Calculated properties

CuInY4 [P2_1/m, #11] by DFT-r2SCAN → density of states within about 0.4 eV of the Fermi energy 0.869 states/eV per atom
Zr4IrGa [I422] by rev-vdW-DF2 → density of states within about 0.4 eV of the Fermi energy 1.081 states/eV per atom